We ran r2SCAN on orthorhombic Pd6Cu5Al in Cmmm and found that its unscreened plasma energy of free electrons is 5.46 eV, its least unscreened plasma energy over polarisations is 5.33 eV, its plasmonic quality −ε1/ε2 at 633 nm is 0.52, its sunlight absorbed by an opaque piece is 36 %, its daylight through a 10 nm film is 27 % and its width of hyperbolic range is 0.00 eV.